DFT-HSE06 predicts that the (100) surface of Sr2MgRhO6 (I4/m) (11.0 Å film) (remark: not the ground state; doubtful) has an IP of 5.53 eV.